DFT results

LaAlSe<sub>2</sub> (P2<sub>1</sub>/m)
functional: LDA
average volume per atom: 23.1 Å3/atom

SnSi4GeC4 (Cm)
functional: HISS
average volume per atom: 12.8 Å3/atom

Ni<sub>2</sub>CoGa (F-43m)
functional: SevenNet-l3i5 (machine-learned potential)
average volume per atom: 11.4 Å3/atom

Sr<sub>2</sub>ScNbO<sub>6</sub> (R-3)
functional: LC-ωPBE
average volume per atom: 13.0 Å3/atom

Sc<sub>2</sub>SnN<sub>3</sub> (Immm)
functional: HSE06
average volume per atom: 12.2 Å3/atom

MnVCo<sub>6</sub>Ga<sub>4</sub> (C2/m)
functional: PBEsol
average volume per atom: 11.4 Å3/atom

Ca<sub>2</sub>RuN<sub>2</sub> (I4/mmm)
functional: MS-B86bl
average volume per atom: 16.6 Å3/atom

Rb2WOCl5 (I4mm), -0.75% uniaxial strain along [001]
functional: r²SCAN
average volume per atom: 27.0 Å3/atom

Hf2AlO (P63/mmc)
functional: r²SCAN
average volume per atom: 15.4 Å3/atom

Pb<sub>4</sub>GeSn<sub>3</sub> (Cmm2)
functional: r2SCAN+SOC
average volume per atom: 36.9 Å3/atom

V<sub>4</sub>S<sub>5</sub>Te<sub>3</sub> (P3m1)
functional: BEEF-vdW
average volume per atom: 22.1 Å3/atom

MoVCu<sub>2</sub>Ge<sub>4</sub> (P4mm)
functional: PET-OMAD-S (machine-learned potential)
average volume per atom: 14.0 Å3/atom

CaCuPtSi2 (I-4m2)
functional: r2SCAN+SOC
average volume per atom: 16.7 Å3/atom

PbAg<sub>2</sub>SiSTe<sub>3</sub> (Cm)
functional: HSE06
average volume per atom: 30.0 Å3/atom

BaCuBSe<sub>3</sub> (C2/m), at 2 GPa
functional: PBEsol
average volume per atom: 22.1 Å3/atom

Ga<sub>6</sub>AlP<sub>5</sub>As<sub>2</sub> (R3m)
functional: PBEsol
average volume per atom: 20.8 Å3/atom

CsKLi2Te2 (P-3m1)
functional: PET-OMAD-S+D3(BJ) (machine-learned potential)
average volume per atom: 29.7 Å3/atom

YNiB<sub>2</sub> (Amm2), at 2 GPa
functional: HISS
average volume per atom: 13.3 Å3/atom

BaSiCl4F2 (I4/mmm)
functional: PET-MAD-S 1.6+D3(BJ) (machine-learned potential)
average volume per atom: 29.1 Å3/atom

Sn<sub>3</sub>GeO<sub>8</sub> (Cmmm)
functional: r2SCAN+D3(BJ)
average volume per atom: 11.3 Å3/atom

MgTi2Sn (P4/mmm)
functional: vdW-DF-C09
average volume per atom: 18.4 Å3/atom

ZnHg<sub>3</sub>Se<sub>4</sub> (P-43m)
functional: Stillinger-Weber (force field)
average volume per atom: 26.7 Å3/atom

Ir<sub>5</sub>In (P-62m)
functional: LDA
average volume per atom: 14.8 Å3/atom

ZrNbAl<sub>2</sub>Ga<sub>2</sub> (Imm2)
functional: PET-MAD-S 1.6 (machine-learned potential)
average volume per atom: 16.1 Å3/atom